Computed values

Formula	Case	Method	d<sub>NN</sub>(Pd–Zn) at q = +1 [Å]
sphalerite ZnTe	Pd<sub>i</sub> center	hybrid DFT (HSE06)	2.72